Simulation summary

RPBE predicts that grain boundary diffusion of S along the Σ3(111)[1-10] symmetric tilt boundary of fcc Cu (remark: the same calculation in r2SCAN missed its lab check) has an activation energy for migration of the S–vacancy pair on Cu sites along [1-10] of 0.65 eV, an activation energy for migration of the S–vacancy pair on Cu sites along [11-2] of 0.65 eV, an Em(S_i) along [1-10], interstitial or interstitialcy of 0.40 eV and an Em(S_i) along [11-2], interstitial or interstitialcy of 0.40 eV.